{"compound": "As1 Ni1 Rh1", "space_group": "P4/nmm, No. 129", "method": "r²SCAN", "volumetric mass density [g/cm³]": 9.27, "E_hull (compound itself excluded from the hull) [meV atom⁻¹]": 160, "E_coh [eV atom⁻¹]": 4.57, "electronic density of states at the Fermi level N(E_F) [per eV per atom]": 0.22, "experiment": "density 10.19 g/cm³ (zaccariniite, Cu2Sb type, calculated from X-ray cell)"}
{"compound": "La5 Si3", "space_group": "P63/mcm, No. 193", "method": "r²SCAN", "largest atomic magnetic moment [Bohr magnetons]": 0.21, "magnetic polarization J [T]": 0.12, "abs(P(E_F)) [%]": 35, "ferromagnetic stabilization energy relative to the lowest competing magnetic order [meV per magnetic atom]": 17}
{"compound": "anti-PbCl2-type rubidium sulfide", "method": "diffusion Monte Carlo on cohesion (with LDA's fixed nodes, against r2SCAN)", "diffusion Monte Carlo correction to the cohesive energy [eV atom⁻¹]": 0.09}
{"compound": "fluorite-type strontium chloride", "method": "r²SCAN", "volumetric mass density [g/cm³]": 3.08, "E_hull (compound itself excluded from the hull) [meV atom⁻¹]": -270, "E_coh [eV atom⁻¹]": 4.32, "experiment": "density 3.05 g/cm³ (given as specific gravity), cohesive energy 4.23 eV per atom (heats of formation)"}